Ir atom dissolved interstitially in amorphous SiO$_2$, charge state +2, averaged over the lowest-energy site in each cell by r2SCAN (remark: this method missed its lab check; a learned potential made the glass) => NN distance around Ir 1.99 Å
single Ir atom inserted into an amorphous SiN:H network with 20 at.% H, charge state +1, averaged over the lowest-energy site in each cell by r2SCAN (remark: this method missed its lab check; the glass is a bond-switching model) => NN distance around Ir 1.56 Å
Rh (Fm-3m), Ir on Rh's site at the 1/2⟨110⟩ 60° dislocation, Burgers vector b = 1/2⟨110⟩, ξ = ⟨110⟩, glide on (111), linear defect density of 1 per 8.0 Å by PBEsol => d$_{NN}$(Ir) at the dislocation core 2.64 Å, q_Löwdin(Ir) at the dislocation core 0.24 e, distance r from the core center, most stable site 5.0 Å, excess Voronoi volume of the lowest-energy site, evaluated in the undecorated dislocation core 4.4 %
Cu (Fm-3m), Ir on Cu's site at the 1/2⟨110⟩ edge dislocation, Burgers vector 1/2⟨110⟩, line along ⟨112⟩, glide plane (111), one defect per 8.7 Å of line by PBEsol => d$_{NN}$(Ir) at the dislocation core 2.49 Å, q_Löwdin(Ir) at the dislocation core -0.46 e, distance r from the core center, most stable site 4.3 Å, excess Voronoi volume of the lowest-energy site, evaluated in the undecorated dislocation core 5.9 %
Ir atom dissolved interstitially in amorphous HfO$_2$, charge state +1, averaged over the lowest-energy site in each cell by r2SCAN (remark: this method missed its lab check; a learned potential made the glass) => NN distance around Ir 2.02 Å
Ir dissolved interstitially in low-k organosilicate glass (SiCOH) with two CH3 groups for every three Si, charge state -1, averaged over the lowest-energy site in each cell by r2SCAN (remark: this method missed its lab check; the glass is a bond-switching model) => NN distance around Ir 1.69 Å
interstitial Ir impurity in hydrogenated silicon carbonitride dielectric (amorphous SiCN:H, [H] = 39 at.%), charge state -1, averaged over the lowest-energy site in each cell by r2SCAN (remark: this method missed its lab check; the glass is a bond-switching model) => NN distance around Ir 1.58 Å